Computed values

Formula	Symmetry	Theory	rms displacement of Ag along c at 298 K [angstrom]	√⟨u_⊥c²⟩ of Ag at 298 K [angstrom]	rms displacement of Sc along c at 298 K [angstrom]	√⟨u_⊥c²⟩ of Sc at 298 K [angstrom]	rms displacement of Te along c at 298 K [angstrom]	√⟨u_⊥c²⟩ of Te at 298 K [angstrom]
AgScTe2	No. 164	r²SCAN+rVV10	0.146	0.167	0.106	0.108	0.104	0.098